crystal & case & functional & remark & distance from the attacked Sr to the leaving O [Å] & distance from the attacked Sr to the molecule's attacking H [Å] & distance from the molecule's attacking H to the transferred H [Å] & distance from the leaving O to the transferred H [Å] \\
\hline
amorphous SrTiO3 & reaction Sr-O + H2 → Sr-H + H-O of one molecule with one Sr-O bond, at one 2.59 Å bond picked as typical, with the attacked Sr bonded to 7 O, and the leaving O to 1 Ti and 3 Sr at angles of 89°, 97° and 110° to the bond, with the molecule beside it, before it reacts & r²SCAN+rVV10 & a learned potential made the glass; other bonds change too & 2.74 & 2.51 & 0.76 & 2.29 \\